DFT results

| crystal | case | theory | remark | harmonic wavenumber [cm-1] |
|---|---|---|---|---|
| otherwise H-terminated Si(110) | band of the bend of H bonded to two Si (one mode per cell) at the reacting site after the step SiH2Cl* → SiH* + HCl(g) (at two bonded surface atoms (Ge-SiH2Cl and Ge-H)), 1.3 nm² per periodic cell | rev-vdW-DF2 | the product may have lower forms | 647 |